First-principles data

Crystal, Case, Functional, Remark, d(Zn–C) [Å], d_min(Zn_ads–Rh_surf) [Å], Distance from Zn to the farthest surface Rh atom bonded to it [Å], Vertical position with respect to the top non-H surface atom prior to adsorption [Å]
bare Rh(111) surface, "Zn atom (in C2H5Zn; bonded to C, and to 3 Rh of the surface) of reacted ZnEt2 (split into C2H5Zn (on Rh) and C2H5 (on Rh)), 1.01 nm⁻² coverage", r2SCAN+rVV10, other products may be lower, 1.96, 2.56, 2.59, 2.1